Calculated properties

Task: estimate the GGA-PBEsol result for neutral Se on the Pt site in a sheet of HfSnPtSe6 (36-atom cell, from the pure elements).
Answer: ΔEf 1.40 eV

Task: estimate the GGA-PBEsol result for a neutral Li interstitial in CsCrVCl6 (P312) (27-atom cell, from the pure elements).
Answer: ΔEf -1.55 eV

Q: What does HSE give for neutral interstitial O in Ta3Si2 (P4/mbm, #127) (30-atom cell, Si-rich) (remark: doubtful: it includes the strain energy of another functional's geometry)?
A: The ΔEf is -1.23 eV.

Q: What does PET-MAD-S 1.6 (machine-learned potential) give for a neutral Ag vacancy (site 3 of 4) in Ag4CuIn3 (P3m1, #156) (32-atom cell, from the pure elements) (remark: doubtful: the cells may differ in a second way, such as a distortion that only some of them made, so their differences needn't come from the stated change)?
A: The ΔEf is 0.58 eV.

Q: What does r²SCAN give for a neutral Ga-on-In antisite (site 2 of 5) in In5Ga3As8 (Pm) (32-atom cell, from the pure elements)?
A: The ΔEf is -0.06 eV.

Task: estimate the OFR2 result for a neutral Pt vacancy in HfPt2O6 (P-31m) (27-atom cell, from the pure elements) (remark: doubtful: it includes the strain energy of another functional's geometry).
Answer: ΔEf 4.28 eV

Q: What does r²SCAN give for a neutral In interstitial in In3Ga4AlSb8 (Pm, #6) (32-atom cell, from the pure elements)?
A: The ΔEf is 2.46 eV.

Task: estimate the HSE result for a neutral Al-on-Y antisite in Y2Ni4AlSi3 (P-4m2) (30-atom cell, from the pure elements) (remark: doubtful: it includes the strain energy of another functional's geometry).
Answer: ΔEf 3.26 eV

Q: What does DFT-LDA give for a neutral Ti-on-Nb antisite in TiNb2Ru4Al (R-3m) (32-atom cell, from the pure elements) (remark: doubtful: it includes the strain energy of another functional's geometry)?
A: The ΔEf is -1.13 eV.

Q: What does r²SCAN+SOC give for neutral Zr on the Sn site in Zr5GaSn2 (C2/c, #15) (32-atom cell, from the pure elements) (remark: doubtful: it includes the strain energy of another functional's geometry)?
A: The ΔEf is 2.36 eV.

Q: What does MACE-MPA-0 (machine-learned potential) give for a neutral Ge vacancy in a sheet of CuGeO3 (30-atom cell, from the pure elements) (remark: not the ground state)?
A: The ΔEf is 6.57 eV.

Q: What does LAK give for a neutral Al interstitial in GaAl7As4Sb4 (R3, #146) (32-atom cell, from the pure elements) (remark: doubtful: it includes the strain energy of another functional's geometry)?
A: The ΔEf is 2.48 eV.

Q: What does vdW-DF-cx give for neutral Mg on the Co site in Mg2RuCoSb2 (C2/c, #15) (24-atom cell, from the pure elements) (remark: doubtful: it includes the strain energy of another functional's geometry)?
A: The ΔEf is 0.56 eV.

Task: estimate the GGA-PBEsol result for neutral Sn on the Hg site in EuHgSnS4 (Ama2, #40) (28-atom cell, from the pure elements).
Answer: ΔEf -0.22 eV

Q: What does r²SCAN give for a neutral O vacancy (next to 1 Ir) in Ba3CaIr2O9 (P-3m1) (30-atom cell, from the pure elements)?
A: The ΔEf is 3.36 eV.

Q: What does r²SCAN give for a neutral Fe vacancy (4-fold site) in MgFe6P4 (P-6m2, #187) (33-atom cell, from the pure elements)?
A: The ΔEf is 0.61 eV.